Simulation summary

crystal; space group; case; functional; remark; result
cubic diamond (C); -; Mg_C–Sn_C pair, charge +2, spin 1, about C3v symmetry, nucleus: C with 4 C at 1.52 to 1.55 Å, 2.37 Å from the atom with the most spin, mean of 6 alike; hybrid DFT (HSE06); probably depends on the cell's size; "smallest-magnitude principal component of the carbon-13 HFC tensor 2.71 MHz; intermediate-magnitude principal value of the ¹³C hyperfine tensor 2.88 MHz; principal ¹³C hyperfine coupling constant of largest magnitude 7.92 MHz; part of the ¹³C hyperfine constant a_iso due to core-electron spin polarization -1.76 MHz"
A-La₂O₃; -; Zr_La–Oᵢ pair, charge 0, spin 1/2, about Cs symmetry, nucleus: La with 7 O at 2.33 to 2.91 Å, 5.29 Å from the atom with the most spin; DD-PBE0 on HSE06 geometries; this charge is never the stable one; local spin population from Voronoi analysis 0.000 electrons
gaseous Fe(iPr-amd)2; -; name: bis(N,N'-diisopropylacetamidinato)iron; G0W0@ωB97X-D3(BJ)//ωB97X-D3(BJ); not checked against measurements; "BE of occupied level 7 (levels counted from the highest, degeneracies grouped) 9.0 eV; BE of occupied level 8 (levels counted from the highest, degeneracies grouped) 9.2 eV; BE of occupied level 9 (levels counted from the highest, degeneracies grouped) 9.3 eV; BE of occupied level 10 (levels counted from the highest, degeneracies grouped) 10.3 eV; BE of occupied level 11 (levels counted from the highest, degeneracies grouped) 10.6 eV; BE of occupied level 12 (levels counted from the highest, degeneracies grouped) 10.9 eV"
silicon (100) surface in the 2×1 reconstruction with one fluorine atom bonded to each dimer atom; -; N atom (bonded to 2 C and Zr, and to Si of the surface) of intact adsorbed Zr(NMe2)4, at a coverage of 0.85/nm²; PBEsol ΔSCF on r²SCAN+rVV10 geometries; "not checked against measurements; at best metastable, as a reacted form is lower"; N 1s core-level shift relative to N bonded to 2 C and Zr in gas-phase Zr(NMe2)4 2.05 eV
bare cubic TaN(100), distorted; -; O atom (bonded to N, and to Ta of the surface) of intact adsorbed NO, coverage 0.65 per nm²; r²SCAN ΔSCF on r²SCAN+rVV10 geometries; "not checked against measurements; the thin slab distorts; the surface is metastable, as it has a lower form; the slab is probably too thin, so it may be 0.4 eV off; a bond of the surface opens"; "O 1s BE shift from O with 2 bonded H neighbors in H₂O vapor (WF of the adsorbate-free surface added) -4.71 eV; initial-state O 1s binding energy shift (vs. O bound to 2 H in gaseous H₂O, work function of the adsorbate-free surface added) 0.60 eV; final-state (FS) term of the O 1s CLS (ref. O bound to 2 H in H₂O gas, adsorbate-free surface WF added) -5.31 eV"
monoclinic HfO2(001) between Ti3AlC(001) electrodes; -; "C atom (bonded to 1 Si at 1.99 Å and 5 Ti at 2.01 to 2.10 Å; bonded to the added Si; 2.0 Å into the electrode from the electrode's outer plane) at Si on Ti's site (in the electrode's outer plane) in a stack"; LAK ΔSCF on r²SCAN geometries; "atoms' shifts narrowly missed their lab check; one small model of the interface; atoms move off their sites; the stack's own moments are left out"; ΔEB(C 1s) relative to the same atom in the defect-free system 0.37 eV
pristine 4H-SiC(112̄0) slab after HF adsorption at 0.9 per nm²; -; reaction HF(g) → HF(surface, split or whole), simulation cell with a 1.07 nm² cross-section parallel to the surface; rev-vdW-DF2//r²SCAN+rVV10; r2SCAN+rVV10 missed its lab check on metals; avg. reaction energy, zero to current coverage -3.68 eV
gas-phase dissociative ionization e⁻ + S(NMe2)2 → S(NMe2) + NMe2⁺ (rearranged) + 2 e⁻; -; -; CCSD(T)//ωB97X-D3(BJ); not checked against measurements; thermochemical onset at 0 K 7.85 eV
[Ni(NH₃)₆]3+ cation in aqueous media; -; doublet state, octahedral geometry; B3LYP-D4/C-PCM with 12 explicit outer waters; -; "dav(Ni–N_ammine) 2.034 Å; number of solute–H···OH₂ hydrogen bonds to the outer waters 8; total number of HBs accepted from the outer solvating waters 0.00"
hydroxylated (001) surface of monoclinic HfO₂ with 7.6 bridging OH groups per nm²; -; "band of the Hf-O stretch of OH bonded to three Hf (the lower in wavenumber of 2 such; one mode per cell) at the reacting site before the step O-H* + O-HfCl3* → (O)2HfCl2* + HCl (earlier: HfCl4 binds at O-H and loses Cl as HCl; one surface proton had also moved), cell covering 1.1 square nanometres"; DFT-PBEsol; "not checked against measurements; less sure, as it couples to atoms that were held"; out-of-plane IR intensity per cell 8.3 km/mol
the aqueous oxidation of the Si-Ge bond of SiH(GeH3)2-GeH3 (a cluster model of SiGe) by H2O2 with HF; -; 3 further explicit waters, etchant at 1 mol/L, its parts already together, multistep oxidation; ωB97M-V/SMD//B3LYP-D4; "this method missed its lab check; ωB97M-V's barriers for Ge and SiGe are far above those from measured etch rates"; "activation free energy at 25 °C (largest rise from the reactants or any earlier minimum) 138.2 kJ mol⁻¹; per-bond log10 TST rate (rate in s⁻¹) for 1 M preassociated etchant at T = 25 °C -11.4"
a-InGaO (In:Ga = 1:5); -; "O atom (bonded to 3 Ga; 2.94 Å from the defect) at an O vacancy holding one H (charge +1; as H on metal; the missing O was bonded to 1 In and 2 Ga; nearest metals Ga at 1.7 Å, Ga at 1.8 Å, In at 2.6 Å, Ga at 3.3 Å and In at 3.7 Å)"; DFT (r2SCAN); "not checked against measurements; a learned potential made the glass; without the cell's charged background, about 0.2 eV higher per unit of positive charge; with the core hole its sign may differ"; "O 1s XPS binding energy shift (initial-state approximation) referenced to the mean of all O sites in the defect-free film 0.38 eV; initial-state O 1s core-level binding energy shift relative to the same atom in the defect-free structure 0.05 eV"
polar Pca2₁ phase of HfO₂ with 6.25 cat.% Y and compensating vacancies on 1.56% of O sites; -; biaxially strained (+1%) (111) film, single Hf₃₀Y₂O₆₃ SQS, coherent polarization reversal, O-crossing path through Pbcm (cation planes traversed); HSE06 on r²SCAN+rVV10 geometries; -; theoretical electronic band gap (at the transition state) 4.90 eV
reaction Co(acac)2* → Co(CH3C(O)CHC(CH2)O)(acac)* + H* on Si-terminated CoSi2(111) precovered with 4.7 I per nm²; -; 1.49 nm² cell, acac: acetylacetonate; RPBE//rev-vdW-DF2; the layer rearranges into a higher form than its reference, and a lower one may exist; ETS − E(gas-phase reactant) 3.00 eV
Ru(0001)-(1×1)-H with H in all fcc hollows; -; Si atom (bonded to 2 H and 2 N, and to 3 Ru of the surface) of intact adsorbed SiH2(NEt2)2, at a coverage of 0.63/nm²; RPBE ΔSCF on r²SCAN+rVV10 geometries; "its lab check passed, but had no case like this; at best metastable, as a reacted form is lower"; Si 2p3/2 binding energy (referenced to the Fermi level, calibrated to one measured line) 100.61 eV
the reaction CH* → C* + H* on Al/Cu-terminated η2-CuAl(001) (axes b < c < a); -; -; RPBE//rev-vdW-DF2; not checked against measurements; reaction energy with each species adsorbed separately 0.84 eV
eighth transition state in the aqueous cleavage of the Si-O bond of Si(NH2)2(OH)-OSiH3 (a cluster model of silicon oxynitride) by H3PO4 with H3O⁺; -; "3 further explicit waters, etchant at 1 mol/L, its parts already together, associative path; at this point: Si-O breaks"; ωB97M-V/SMD//B3LYP-D4; -; "WBI of the Si–O bond to the leaving group 0.16; central Si atomic charge (IAO) 1.83 e; charge of the departing O atom in the intrinsic atomic orbital basis -0.87 e"
grain-boundary diffusion of C in the bcc Mo Σ13 (510)[001] symmetric tilt boundary; -; -; RPBE; the same calculation in r2SCAN missed its lab check; "Q ∥ [001] (incl. any defect formation) 1.41 eV; Q ∥ [15̄0] (incl. any defect formation) 2.82 eV; minimum activation energy over directions, referenced to bulk diffusion 0.17 eV; activation energy of the triple product sδD_gb minus that of bulk diffusion (easiest direction) -2.19 eV"
amorphous In-Ga-Zn oxide (In:Ga:Zn = 10:1:1); -; "O atom (bonded to 3 In; 3.18 Å from the defect) at interstitial H (charge +1; as a hydroxyl; nearest metals Zn at 2.5 Å, In at 2.7 Å, In at 2.8 Å, In at 2.8 Å and In at 3.4 Å)"; DFT (r2SCAN); "not checked against measurements; a learned potential made the glass; without the cell's charged background, about 0.2 eV higher per unit of positive charge; with the core hole its sign may differ"; "O 1s XPS binding energy shift (initial-state approximation) referenced to the mean of all O sites in the defect-free film -0.46 eV; initial-state O 1s core-level binding energy shift relative to the same atom in the defect-free structure 0.13 eV"
In_1 on Ag(100); -; -; transition-state theory on PBEsol with r²SCAN+rVV10's prefactor; the same calculation in r2SCAN+rVV10 missed its lab check on barriers; "k_hop per path along the easiest direction (T = 25 °C) 2.4e+06 s⁻¹; k_hop per path along the easiest direction (T = 100 °C) 3.8e+07 s⁻¹; k_hop per path along the easiest direction (T = 250 °C) 8.9e+08 s⁻¹; k_hop per path along the easiest direction (T = 400 °C) 5.1e+09 s⁻¹"
Ga1 In1 O4 Zn1; P2/m; V_O–V_O pair, Ga and Zn ordered in rows, charge +1, spin 1/2, on the O site with 3 In and 1 Zn at a mean 2.12 Å and the O site with 3 In and 1 Zn at a mean 2.12 Å, about C2h symmetry, nucleus: Ga with 5 O at 1.88 to 2.15 Å, 3.62 Å from the atom with the most spin, mean of 4 alike; PBEsol on HSE06 geometries; "this charge is never the stable one; the isotropic part lacks core polarization"; "isotropic hf interaction constant a of ⁶⁹Ga 48.2 MHz; b(⁶⁹Ga) (axial hf term, A∥ = a + 2b) 0.12 MHz"
gaseous TeH(NMe2); -; name: (dimethylamido)hydridotellurium; binary-encounter-Bethe (BEB) theory on Hartree-Fock orbitals with an ωB97M-V threshold; this method missed its lab check; peak electron-impact total ionization cross section (TICS) 13.1 Å²
single Ta-for-Mo substitution in a freestanding 2H-MoS₂ monolayer strained in plane to εxx = εyy = −2%; -; -; rev-vdW-DF2; "a lower bound, as the guest's own compounds aren't counted; not checked against measurements"; "E_form of the neutral defect, Mo-rich, Ta reference: bcc bulk -0.04 eV; E_form of the neutral defect, S-rich, Ta reference: bcc bulk -2.68 eV"
α-cristobalite SiO₂(101) with 4.9 single Si-OH groups per nm²; -; reaction O-H* + CrCp2 → O-Cr(C5H5)* + CpH (first ligand exchange), cell cross-section 1.63 nm² parallel to the surface; rev-vdW-DF2//r²SCAN+rVV10; "r2SCAN+rVV10 missed its lab check on barriers; a spin crossing wasn't calculated"; "activation energy with respect to the adsorbed reactant 0.93 eV; transition state energy with respect to the isolated reactants 0.31 eV; reverse activation energy from the adsorbed products 0.76 eV"